{"formula": "dried amorphous SiO2, with strained, exposed Si and 1.4 free OH per nm²", "case": "C atom (bonded to H, 2 C and Ru; one of 9 alike) of intact adsorbed (benzene)(1,3-cyclohexadiene)ruthenium, coverage 0.69 per nm²", "xc": "HSE06 ΔSCF on r²SCAN+rVV10 geometries", "remark": "its lab check passed, but had no case like this; one small patch, and a learned potential made the glass; the surface is metastable, as it has a lower form", "core-level C 1s binding energy (from the vacuum level of the adsorbate-free surface, calibrated to one measured line) [eV]": 292.37}